Simulation summary

formula; symmetry; functional; C33 [GPa]; C44 [GPa]; Poisson's ratio νH in the Hill approximation; polycrystalline P-wave velocity [km/s]; speed of sound (shear waves, polycrystal) [km/s]; elastic-constant Debye temperature TD [K]
Ba6Sr8Ni; R-3, #148; DFT (PBEsol); 26.51; 5.69; 0.265; 2.430; 1.373; 122.2